Calculated properties

We ran r²SCAN on Zn11Mg2 (No. 200) and found that its mean atoms-in-molecules (AIM) charge on Mg is 1.59 e and its mean atoms-in-molecules (AIM) charge on Zn is -0.29 e. We ran r²SCAN on NpNaS2 (No. 141) and found that its m*_DOS (electrons) is 0.31 m_0, its conduction band effective density of states Nc at 300 K is 4.3e+18 cm⁻³, its CB1–CB2 separation within the CBM spin channel is 0.20 eV, its separation between the spin-up and spin-down conduction band minima is 0.63 eV, its mh* is 2.1 m_0 and its DOS effective mass m*_DOS (holes) is 1.3 m_0. We ran r²SCAN on Ni5SrSi2 (No. 71) and found that its zz component of the Sr electric-field-gradient tensor in its principal axis system is -1.28 ×10²¹ V/m², its EFG asymmetry parameter η at the Sr site is 0.77, its Sr quadrupolar coupling constant CQ (absolute value) is 9.43 MHz, its position of the highest-frequency peak in the strontium NQR spectrum is 1.49 MHz, its zz component of the Si electric-field-gradient tensor in its principal axis system is 1.55 ×10²¹ V/m² and its EFG asymmetry parameter η at the Si site is 0.24. When Ga3La5 (No. 140) is calculated with r²SCAN, the μ0M is 0.018 T and the DOS spin polarization at EF is 18 %. When Cs2KGa9 (I-4m2) is calculated with r²SCAN, the volume is 25.2 A^3/atom. When Al5PdCo2Hf2 (No. 127) is calculated with r²SCAN, the real part ε1 of the complex permittivity for 633 nm light is -4.3 and the imaginary part of the relative permittivity at 633 nm is 22. When AuNi2Ca2 (No. 71) is calculated with r²SCAN, the imaginary part of the dielectric constant due to interband transitions at 3 eV is 9.2 and the imaginary part of the dielectric constant due to interband transitions at 5 eV is 3.6. We ran r²SCAN on SrIr2Ga2 (Fddd) and found that its real part ε1 of the complex permittivity for 633 nm light is 3.5 and its imaginary part of the relative permittivity at 633 nm is 14. We ran r2SCAN+rVV10 on BiGaBa (No. 156) and found that its hole effective mass in the ab plane is 0.24 m_0 and its hole mass parallel to the c-axis is 0.49 m_0. When Au2LaCa (No. 38) is calculated with r²SCAN, the reflectance dip wavelength is 420 nm and the R_min at the reflectivity dip is 33 %. We ran r2SCAN+rVV10 on Sr6As2PTe (P21/c) and found that its E_form is -1.29 eV per atom. When SrMnTiP3O12 (No. 9) is calculated with r2SCAN+U, the theoretical smallest valence-to-conduction band separation at the same k-point is 1.17 eV. We ran r²SCAN on Sn3ZnIr2Ca2 (No. 8) and found that its modulus of rigidity is 38.0 GPa, its Young's modulus (Y) is 97.6 GPa, its ν is 0.29, its mass density is 8.53 g/cc, its bulk modulus under hydrostatic loading is 73.0 GPa and its AU is 0.94. We ran HSE on LaCl2F (No. 15) and found that its theoretical bandgap energy is 6.50 eV. We ran r2SCAN+rVV10 on C18H20N4NiO6 (No. 2) and found that its m*_DOS (electrons) is 7.4 m_0, its conduction band effective density of states Nc at 300 K is 5.1e+20 cm⁻³, its CB1–CB2 separation within the CBM spin channel is 0.01 eV, its separation between the spin-up and spin-down conduction band minima is 0.05 eV, its mh* is 3.2 m_0 and its DOS effective mass m*_DOS (holes) is 4.8 m_0. When C4H6N4O4 (No. 2) is calculated with r2SCAN+rVV10, the average Bader volume per C atom is 7.9 Å³, the average Bader volume per H atom is 3.5 Å³, the average Bader volume per O atom is 16.0 Å³ and the average Bader volume per N atom is 11.6 Å³. We ran r²SCAN on HgAu2Ba2H6 (No. 12) and found that its H 1s PDOS per atom integrated over occupied states is 1.4 and its centroid of the occupied H 1s PDOS (E_VBM = 0) is -3.47 eV. When Cd3PI2Cl (Pm) is calculated with r2SCAN+rVV10, the E_hull is 44 meV atom⁻¹, the cohesive energy Ec is 2.30 eV per atom, the mass density is 4.68 g/cc and the heat of formation with spin-orbit effects included is -0.616 eV per atom. When SnK2Si6O15 (No. 2) is calculated with r²SCAN, the energy spacing of the two uppermost valence bands is 0.15 eV. We ran r²SCAN on Y4Co3 (R-3m) and found that its average Bader volume per Y atom is 18.0 Å³ and its average Bader volume per Co atom is 26.8 Å³. We ran r²SCAN on Pd9Ti2Te (No. 123) and found that its volume is 15.5 A^3/atom. We ran r²SCAN on NaI3O8 (P-4) and found that its theoretical spin-orbit-corrected direct band-gap energy is 3.74 eV. When Pt4Ni4Co3 (No. 71) is calculated with r²SCAN, the bare plasma frequency ωpl is 5.46 eV, the √⟨v_F²⟩ is 3.94 ×10⁵ m/s, the ρ0λ product is 8.99 ×10⁻¹⁶ Ω m², the minimum unscreened plasma frequency is 4.71 eV, the maximum plasma frequency is 6.66 eV and the resistivity × MFP along the best axis is 5.58 ×10⁻¹⁶ Ω m². When CaAc2InN (P4/mmm) is calculated with r2SCAN+rVV10, the E_form is -0.92 eV per atom. When FeSr2N2 (No. 2) is calculated with r2SCAN shifted to the HSE06 gap, the theoretical energy difference ΔE (absorption onset minus band gap) is 0.65 eV, the direct absorption onset at α = 10 μm⁻¹ is 2.52 eV, the α_dir(589 nm) is 3.5 per μm and the theoretical maximum power conversion efficiency of a 0.5 μm thick solar cell from direct absorption is 19.6 %. When NiSi2P3 (No. 44) is calculated with r²SCAN, the ρλ along the worst axis is 66.9 ×10⁻¹⁶ Ω m². We ran r²SCAN on CuPt3Rh2 (No. 123) and found that its bare plasma frequency ωpl is 5.94 eV, its √⟨v_F²⟩ is 4.29 ×10⁵ m/s, its ρ0λ product is 6.80 ×10⁻¹⁶ Ω m², its minimum unscreened plasma frequency is 5.18 eV, its maximum plasma frequency is 6.29 eV and its resistivity × MFP along the best axis is 5.85 ×10⁻¹⁶ Ω m². When NpNiAc2O8 (No. 2) is calculated with r2SCAN+U, the total magnetic moment per atom is 0.08 μB per atom. We ran r2SCAN+rVV10 on PbSrI4 (No. 10) and found that its theoretical bandgap energy is 3.18 eV. When Nb5W5Mo2 (C2/m) is calculated with r²SCAN, the elastic constant C44 is 130 GPa, the elastic constant C55 is 76.9 GPa, the elastic constant C66 is 78.9 GPa, the elastic constant C15 is -0.4 GPa, the elastic constant C25 is 4.0 GPa and the elastic constant C35 is -6.1 GPa. When CaLaY2 (P4mm) is calculated with r²SCAN, the total magnetic moment per atom is 0.00 μB per atom. We ran HSE on Ba2Cu2IrO6 (R-3m) and found that its largest sphere-integrated Ir moment magnitude is 0.60 μ_B, its largest sphere-integrated Cu moment magnitude is 0.52 μ_B and its largest sphere-integrated O moment magnitude is 0.17 μ_B.